DFT results

Calculations on Ni6AgAuZn4 in I4/mmm with PET-OMat-S (machine-learned potential) yield a Voigt–Reuss–Hill shear modulus of 39.96 GPa, a Hill-averaged Young's modulus of 110.0 GPa, a single-crystal elastic constant C11 of 244.3 GPa, a single-crystal elastic constant C12 of 53.14 GPa, a single-crystal elastic constant C13 of 144.2 GPa and a single-crystal elastic constant C33 of 157.7 GPa.
Calculations on Sr2Mg2ZnAu3In4 in Cm with SevenNet-l3i5 (machine-learned potential) yield a Voigt–Reuss–Hill shear modulus of 12.05 GPa, a Hill-averaged Young's modulus of 33.21 GPa, an isotropic Poisson ratio (VRH) of 0.378, a longitudinal sound speed in the polycrystalline material of 2.844 km s⁻¹, a transverse elastic wave velocity in the polycrystal of 1.261 km s⁻¹ and a θD^el of 146.0 K.
Calculations on Mg2Y2Rh4SnSi3 in C2/m (P-1 order with 46% unlike pairs) with MACE-MPA-0 (machine-learned potential) yield a Voigt–Reuss–Hill shear modulus of 53.94 GPa, a Hill-averaged Young's modulus of 137.7 GPa, a frequency of the highest optical mode at Γ in the computed cell of 357.5 cm-1, a relative energy E_rel (reference: Cm ordering) of -6.552 meV atom⁻¹, an isotropic Poisson ratio (VRH) of 0.276 and a longitudinal sound speed in the polycrystalline material of 5.162 km s⁻¹.
Calculations on MnSnF6 in P-1 with DFT (r2SCAN) yield a Voigt–Reuss–Hill shear modulus of 20.24 GPa, a Hill-averaged Young's modulus of 42.20 GPa, a maximum local spin moment of 4.427 μ_B, an isotropic Poisson ratio (VRH) of 0.043, a longitudinal sound speed in the polycrystalline material of 3.212 km s⁻¹ and a transverse elastic wave velocity in the polycrystal of 2.220 km s⁻¹.
With DFT (PBEsol), we obtain for PdSiSe in Pca21 a Voigt–Reuss–Hill shear modulus of 60.47 GPa, a Hill-averaged Young's modulus of 156.4 GPa, an isotropic Poisson ratio (VRH) of 0.293, a longitudinal sound speed in the polycrystalline material of 5.513 km s⁻¹, a transverse elastic wave velocity in the polycrystal of 2.982 km s⁻¹ and a θD^el of 382.6 K.
With SevenNet-l3i5 (machine-learned potential), we obtain for RuPd3Ge4 in Pm a Voigt–Reuss–Hill shear modulus of 27.56 GPa, a Hill-averaged Young's modulus of 76.70 GPa, an isotropic Poisson ratio (VRH) of 0.392, a longitudinal sound speed in the polycrystalline material of 4.125 km s⁻¹, a transverse elastic wave velocity in the polycrystal of 1.742 km s⁻¹ and a θD^el of 231.5 K.
With PET-OMat-S (machine-learned potential), we obtain for Sc5Bi4S in I4/mmm a Voigt–Reuss–Hill shear modulus of 28.53 GPa, a Hill-averaged Young's modulus of 73.74 GPa, a single-crystal elastic constant C11 of 92.15 GPa, a single-crystal elastic constant C12 of 57.88 GPa, a single-crystal elastic constant C13 of 27.06 GPa and a single-crystal elastic constant C33 of 124.3 GPa.
With PET-MAD-S 1.6 (machine-learned potential), we obtain for RuCu3Al3 in R3m a Voigt–Reuss–Hill shear modulus of 57.90 GPa, a Hill-averaged Young's modulus of 150.1 GPa, a single-crystal elastic constant C11 of 189.5 GPa, a single-crystal elastic constant C12 of 86.53 GPa, a single-crystal elastic constant C13 of 79.52 GPa and a single-crystal elastic constant C33 of 238.3 GPa.